Formula	System	Theory	Remark	ΔG‡(25 °C, largest rise from reactants or any earlier minimum) [kJ/mol]	log10 of the reaction rate per bond in 1/s from the Eyring equation at 25 °C with 1 M etchant
the aqueous cleavage of the Si-Ge bond of SiH2(GeH3)-GeH3 (a cluster model of SiGe) by F⁻	no further explicit waters, etchant at 1 mol/L, associative path	ωB97M-V/SMD//B3LYP-D4	this method missed its lab check; rough, as its top isn't a saddle; with so few waters the barrier may be far off; ωB97M-V's barriers for Ge and SiGe are far above those from measured etch rates	24.5	8.5